compound, space group, system, method, remark, distance between Ni and its nearest neighbor Se in the -1 charge state [angstrom], magnitude of the Ni displacement from its lattice site for defect charge -1 [angstrom]
rhombohedral Bi2Se3, R-3m, Ni_Bi, DD-RSH-CAM, this charge state isn't settled, 2.64, 0.20